Computed values

1. C12H8MnN10 in P-1, no. 2: r²SCAN+rVV10 stiffness matrix element C24 -5.3 GPa, stiffness matrix element C25 -4.3 GPa, stiffness matrix element C26 2.0 GPa, stiffness matrix element C34 -4.0 GPa, stiffness matrix element C35 -0.8 GPa, stiffness matrix element C36 2.6 GPa